{"formula": "Σ7 (111) twist grain boundary in fcc Rh", "xc": "LAK + Landauer transport", "remark": "the same calculation in r2SCAN missed its lab check", "specific resistance [fΩ m²]": 0.258, "mean electron reflection probability [%]": 36.6, "Landauer conductance per area [×10¹⁵ S/m²]": 1.417}
{"formula": "amorphous Al2O3 surface with an OH density of 7.2 nm⁻²", "case": "reaction O-[C3H9Si]* + GaCl3 → O-GaCl2* + [C3H9Si]Cl at a full inhibitor layer of (dimethylamino)trimethylsilane (bound by SiMe3(NMe2) + H* → SiC3H9* + C2H7N; 2.7 per nm²), less one molecule per cell,, 1.11 nm² cell, gas at 10 Pa", "xc": "transition-state theory on optB88-vdW//r2SCAN+rVV10", "remark": "not checked against measurements; one patch of a glass that a learned potential made; the slab has a lower form; with estimated vibrations", "log10 of the rate constant of the reaction from the adsorbed state in s⁻¹ (250 °C)": -6.2}
{"formula": "hydroxylated (-111) surface of monoclinic HfO2 with 2.3 terminal OH/nm² and 2.3 bridging OH/nm²", "case": "band of the torsion of OH bonded to Hf (one mode per cell) at the reacting site before the step O-H* + HfCl4 → O-HfCl3* + HCl, 1.3 nm² cell", "xc": "r2SCAN+rVV10", "share of the named motion in the band [%]": 64}
{"formula": "SiH3(NiPr2)(ads) on clean W(110)", "case": "coverage 0.88 per nm², intact", "xc": "r2SCAN+rVV10", "remark": "this method missed its lab check; partly dissociated, with a bond stretched by over 18%; at best metastable, as a reacted form is lower in r2SCAN+rVV10", "adsorption energy (negative if bound) [eV]": -3.70}
{"formula": "InF3(01-12) surface", "case": "ligand transfer F* + HCl → Cl* + HF, which hands Cl to a top In atom (originally bonded to 6 F), 1.17 nm² cell", "xc": "rev-vdW-DF2//r2SCAN+rVV10", "remark": "r2SCAN+rVV10 missed its lab check on barriers", "activation barrier (from the adsorbed state) [eV]": 0.05, "transition-state energy (relative to the separated reactants) [eV]": -0.25, "reverse barrier (from the adsorbed products) [eV]": 0.71, "overall barrier (largest rise from any state to a later one, desorption included) [eV]": 0.62}
{"formula": "OH-terminated amorphous InGaZnO4 (6.9 OH nm⁻²)", "case": "reaction O-H* + AlMe2(OiPr) → O-AlMe(OiPr)* + CH4 (first ligand exchange), 1.16 nm² cell", "xc": "r2SCAN+rVV10", "remark": "not checked against measurements; one patch of a glass that a learned potential made", "reaction energy (from the separated reactants to the separated products) [eV]": -3.81, "reaction energy (from the separated reactants to the adsorbed products, before desorption) [eV]": -3.98, "desorption energy of the gaseous product [eV]": 0.17}
{"formula": "V + Zn system (two neutral atoms in free space)", "case": "lowest electronic state found, relative to the separate atoms", "xc": "scalar-relativistic Hartree-Fock", "remark": "not checked against measurements", "interaction energy (0.25 Å apart) [eV]": 7527.7, "interaction energy (0.3 Å apart) [eV]": 4864.6, "interaction energy (0.35 Å apart) [eV]": 3322.7, "interaction energy (0.4 Å apart) [eV]": 2371.2, "interaction energy (0.45 Å apart) [eV]": 1662.9, "interaction energy (0.5 Å apart) [eV]": 1167.9}
{"formula": "Co at the Σ9 (221)[1-10] symmetric tilt grain boundary in fcc Cu", "case": "substituting for Cu, 1.3 solute atoms per nm²", "xc": "LDA + Landauer transport", "remark": "the same calculation in r2SCAN missed its lab check on pure metals' clean boundaries; the solute hardly binds there; the solute's site lies off the boundary plane; what a magnetic solute adds depends strongly on the functional; may not be converged", "specific resistance of one spin channel alone (spin up) [fΩ m²]": 0.520, "specific resistance of one spin channel alone (spin down) [fΩ m²]": 0.922}
{"formula": "Al substituting for W at the coincidence interface of tetragonal WSi2(110) with Ti-terminated TiN(111)", "case": "substituting on the most compressed W site, one solute atom per 0.71 nm², matched at 4:9 surface cells, rotated by 0.2°, TiN strained by 1.2% and 0.4%", "xc": "r2SCAN", "remark": "not checked against measurements; an idealized interface, with no sites tried inside the TiN", "segregation energy from a substitutional site in bulk WSi2 (negative if bound) [eV]": -0.53}
{"formula": "an O vacancy in a stack of amorphous SiO2 between Ru(0001) electrodes with 1.1 more O per nm²", "case": "3.8 Å from the electrode's outer plane at interface 1, in the amorphous SiO2, at a site bonded to 2 Si, 10.5×10¹³ per cm²", "xc": "HSE06", "remark": "one site in one model; run without spin; only its sign was checked against measurements", "shift of the electron barrier (positive if the effective work function rises) [eV]": 0.08}
{"formula": "Li + Ca system (two neutral atoms in free space)", "case": "lowest electronic state found, relative to the separate atoms", "xc": "scalar-relativistic LDA", "remark": "not checked against measurements", "interaction energy (2.2 Å apart) [eV]": 0.725, "interaction energy (2.4 Å apart) [eV]": 0.344, "interaction energy (2.6 Å apart) [eV]": 0.000, "interaction energy (2.8 Å apart) [eV]": -0.273, "interaction energy (3 Å apart) [eV]": -0.419}
{"formula": "gas-phase reaction Si(CH3)3(OC(CH3)(CHC(CH3)(O))) → Si(CH3)3(OH) + CH3C(O)CHCCH2", "xc": "PBE0-D3(BJ)", "magnitude of the transition state's imaginary frequency [cm-1]": 1388, "C-H distance in the transition state (breaking bond) [Å]": 1.627, "C-O distance in the transition state (breaking bond) [Å]": 1.488, "O-H distance in the transition state (forming bond) [Å]": 1.12}
{"formula": "V_O–H complex near the a-Al2O3/a-InGaZnO4 interface", "case": "5.1 Å into the amorphous Al2O3 from interface 1", "xc": "HISS", "remark": "one site in one model; not checked against measurements", "binding energy (positive if bound) relative to a free H atom (charge +1 before and after) [eV]": 3.97}
{"formula": "bixbyite Sc2O3", "case": "O-site C, in the growth that favours it most, with chemical potentials relative to the elements of 0 eV for C and -5.36 eV for O", "xc": "r2SCAN with HSE06 band edges", "remark": "not checked against measurements", "formation energy with Fermi level at valence band top (charge +3) [eV]": -4.56, "formation energy with Fermi level at valence band top (charge +2) [eV]": -2.04, "formation energy with Fermi level at valence band top (charge +1) [eV]": 0.82, "formation energy with Fermi level at valence band top (charge -1) [eV]": 7.03, "formation energy with Fermi level at valence band top (charge -2) [eV]": 10.83}
{"formula": "oxygen vacancy near the a-HfO2/a-In2O3 interface", "case": "5.4 Å into the amorphous HfO2 from interface 1, total charge +2, reaction: H in the O vacancy + H on a nearby anion → the vacancy + H2", "xc": "HISS", "remark": "one path at one site in one model; an end point may not be fully relaxed; may include a change elsewhere in the stack; not checked against measurements", "reaction energy (final less initial state) [eV]": 1.00}
{"formula": "methylated amorphous SiO2 with 2.8 × 10¹⁴ Si-CH3/cm² and 1.4 × 10¹⁴ OH/cm² (SiOCH model)", "case": "reaction iPrOH → OiPr* + H* (by O-H scission, opening one of the surface's Si-O bonds; iPrOH = isopropanol), 1.45 nm² cell, gas at 10 Pa", "xc": "transition-state theory on r2SCAN+rVV10", "remark": "this method missed its lab check on sticking probabilities; one patch of a glass that a learned potential made; the product can fall back, so it assumes a further step that takes 1 s; the slab may have a lower form; with estimated vibrations", "log10 of the net rate per site in s⁻¹, ignoring competing reactions (150 °C)": -12.9, "log10 of the net rate per site in s⁻¹, ignoring competing reactions (250 °C)": -13.2, "log10 of the net rate per site in s⁻¹, ignoring competing reactions (350 °C)": -13.4, "log10 of the net rate per site in s⁻¹, ignoring competing reactions (450 °C)": -13.5}
{"formula": "bixbyite In2O3", "case": "In-site B, C2-symmetric In site, neutral, B relaxed off the site, like an interstitial beside a vacancy, 1e20 defects/cm³", "xc": "HSE06 (partly with r2SCAN force constants) + T-matrix and Boltzmann transport", "remark": "the same calculation in r2SCAN missed its lab check", "reduction of the lattice thermal conductivity at 300 K [%]": 32, "added thermal resistivity at 300 K [m K/kW]": 36}
{"formula": "MgO", "sg": "Fm-3m, no. 225", "case": "O PKA, bonded to 6 Mg, 184-atom cell at 0 K, kicked about 3° off [111], 53° from pointing at a bonded neighbour, on a line that passes 0.2 Å from the Mg atom 3.6 Å ahead, one trajectory after a recoil of 67.5 eV", "xc": "r2SCAN molecular dynamics", "distance of the struck atom from its site (at 2.76 fs) [Å]": 0.78, "distance of the struck atom from its site (at 3.96 fs) [Å]": 1.11, "distance of the struck atom from its site (at 5.61 fs) [Å]": 1.55, "distance of the struck atom from its site (at 8.2 fs) [Å]": 2.19, "distance of the struck atom from its site (at 12.21 fs) [Å]": 2.82, "distance of the struck atom from its site (at 18.66 fs) [Å]": 2.79}
{"formula": "unsupported 8-cation-layer ZrO2 (100) slab cleaved from the tetragonal P42/nmc phase", "case": "indexed on a 3.6 × 3.6 × 5.2 Å cell, with 1 NH3 taken up on each face per 37 Å² cell", "xc": "r2SCAN+rVV10", "remark": "not checked against measurements; it may have no barrier to the lower form; only metastable", "surface stress along the cell's 5.20 Å edge (positive if tensile) [N/m]": -0.02, "surface stress perpendicular to the cell's 5.20 Å edge (positive if tensile) [N/m]": 1.68, "magnitude of the shear surface stress along the cell's 5.20 Å edge [N/m]": 0.25}
{"formula": "AlHCp adsorbed on Al-terminated θ-CuAl2(001)", "xc": "optB88-vdW//rev-vdW-DF2", "remark": "the same calculation in rev-vdW-DF2 missed its lab check", "formation energy (against Al(s), CH4(g) and H2(g)) [eV]": 4.93}
{"formula": "SiO2/GaN (polar faces)", "case": "Ga atom (bonded to 3 N at 1.93 to 1.95 Å; 1.9 Å from the defect's centre; 5.9 Å into the GaN from the interface at the Ga face (0001) of GaN) at an N vacancy (charge +1; 5.9 Å into the GaN from the interface at the N face (000-1) of GaN) in a stack", "xc": "r2SCAN ΔSCF on HSE06 geometries", "remark": "atoms' shifts narrowly missed their lab check; one small model of the interface", "core-level Ga 2p binding-energy shift (relative to the same atom without the defect) [eV]": 0.55}
{"formula": "O-deficient, Be-doped monoclinic ZrO2 (P21/c), 3.12% of cation sites holding Be and 1.56% of O sites empty for charge neutrality", "case": "clamped to the polar phase's (001) plane at +2% biaxial strain, in its own lowest orientation, one quasi-random Zr31BeO63 cell", "xc": "r2SCAN+rVV10", "effective coordination number of Be": 3.0, "mean bond length of Be [Å]": 1.572, "effective coordination number of Zr": 6.6, "mean bond length of Zr [Å]": 2.138, "effective coordination number of O": 3.3, "mean bond length of O [Å]": 2.111}
{"formula": "amorphous In-Zn mixed oxide with a molar In-to-Zn ratio of 1:1", "case": "In atom (bonded to 5 O; 2.26 Å from the defect) at an O vacancy (charge +2; the missing O was bonded to 4 In; nearest metals In at 2.1 Å, In at 2.3 Å, In at 2.6 Å, In at 2.7 Å and Zn at 3.0 Å)", "xc": "HSE06 on r2SCAN geometries", "remark": "such values missed their lab check, which had only other elements; a learned potential made the glass; includes a lasting rearrangement of the glass", "quadrupole coupling C_Q of ¹¹⁵In [MHz]": 163}
{"formula": "amorphous MoO3 with 4.1 OH per nm² (a model of molybdenum's native oxide)", "case": "tricarbonyl(trimethylenemethane)ruthenium adsorbed on a full inhibitor layer of (dimethylamino)trimethylsilane (bound by SiMe3(NMe2) + H* → SiC3H9* + C2H7N; 2.7 per nm²), less one molecule per cell,, 1.46 nm² cell", "xc": "transition-state theory on rev-vdW-DF2//r2SCAN+rVV10", "remark": "not checked against measurements; a structure isn't fully relaxed; one patch of a glass that a learned potential made; with estimated vibrations", "Arrhenius activation energy of molecular desorption (250 °C) [eV]": 0.64, "log10 of the rate constant of molecular desorption in s⁻¹ (150 °C)": 10.0, "log10 of the rate constant of molecular desorption in s⁻¹ (250 °C)": 11.4, "log10 of the rate constant of molecular desorption in s⁻¹ (350 °C)": 12.4}
{"formula": "H2O on an unpassivated rutile GeO2(110) surface", "case": "coverage 0.93 per nm², intact", "xc": "r2SCAN+rVV10", "deformation energy of the surface [eV]": 0.46, "deformation energy of the adsorbate [eV]": 0.14, "interaction energy of the deformed adsorbate and surface [eV]": -2.04, "nonlocal dispersion term of the adsorption energy [eV]": -0.17, "zero-point energy change on adsorption [eV]": 0.11, "highest harmonic wavenumber of the adsorbate [cm-1]": 3778}
{"formula": "gas-phase reaction Ru2Cl4(CO)6 → Ru2Cl4(CO)5 + CO", "xc": "a collision-limit estimate on ωB97M-V//PBE0-D3(BJ) with Lindemann falloff", "remark": "not checked against measurements", "log10 of an upper bound on the rate constant in s⁻¹ (300 °C, in 100 Pa of N2)": 6.8}
{"formula": "GaN", "case": "Fe at an interstitial site, charge +2, spin 2, about Cs symmetry, nucleus: Ga with 4 N at 1.84 to 2.20 Å and 1 Fe at 2.31 Å, 2.31 Å from the atom with the most spin", "xc": "PBEsol on HSE06 geometries", "remark": "the isotropic part lacks core polarization", "isotropic ⁶⁹Ga hyperfine coupling a [MHz]": -31.2, "axial ⁶⁹Ga hyperfine coupling b (A∥ = a + 2b) [MHz]": 0.22}
{"formula": "amorphous SiOₓ (x = 1.75) containing one interstitial Na atom", "case": "charge +1, mean over cells", "xc": "r2SCAN", "remark": "the glass is a bond-switching model", "net spin moment (at the start of migration) [μB]": 0, "distance from Na to its nearest atom (at the start of migration) [Å]": 2.35, "strain energy of the glass (at the start of migration) [eV]": 0.35}
{"formula": "amorphous In-Zn mixed oxide with a molar In-to-Zn ratio of 2:1", "case": "O atom (bonded to 3 In and 1 Zn; to 4 In and 1 Zn without the defect; 3.99 Å from the defect) at an O vacancy (charge 0; the missing O was bonded to 3 In; nearest metals In at 1.7 Å, In at 1.8 Å, In at 2.8 Å, In at 3.3 Å and In at 3.7 Å)", "xc": "r2SCAN", "remark": "such values missed their lab check; a learned potential made the glass", "quadrupole coupling C_Q of ¹⁷O [MHz]": 2.49, "field-gradient asymmetry η": 0.54}
{"formula": "amorphous In-Ga-Zn oxide (In:Ga:Zn = 4:1:1)", "case": "In atom (bonded to 6 O; 3.27 Å from the defect) at interstitial H (charge -1; as H on metal; nearest metals In at 1.8 Å, In at 1.9 Å, Zn at 3.1 Å, In at 3.3 Å and Ga at 3.3 Å)", "xc": "LAK on r2SCAN geometries", "remark": "such values missed their lab check, which had only other elements; a learned potential made the glass; usually not the lowest form at this charge", "quadrupole coupling C_Q of ¹¹⁵In [MHz]": -115}
{"formula": "gaseous InMe3(OH2)", "case": "name: aquatrimethylindium", "xc": "binary-encounter-Bethe (BEB) theory on Hartree-Fock orbitals with an ωB97M-V threshold", "remark": "not checked against measurements", "electron-impact ionization rate coefficient (Maxwellian electrons, kT = 2 eV) [m³/s]": 6.3e-16, "electron-impact ionization rate coefficient (Maxwellian electrons, kT = 3 eV) [m³/s]": 4.2e-15, "electron-impact ionization rate coefficient (Maxwellian electrons, kT = 5 eV) [m³/s]": 2.4e-14, "electron-impact ionization rate coefficient (Maxwellian electrons, kT = 10 eV) [m³/s]": 1.1e-13}
{"formula": "AlN(0001) with θ(NH2) = 0.75 and θ(NH3) = 0.25 per top-layer Al atom", "case": "reaction N-H* + Mo(C6H6)2 → N-Mo(C6H6)(C6H6·H)*, 1.00 nm² cell", "xc": "HSE06-D3(BJ)//r2SCAN+rVV10", "remark": "not checked against measurements; a structure isn't fully relaxed; the polar slab has an unscreened field", "reaction energy (from the separated reactants to the adsorbed products) [eV]": 1.79}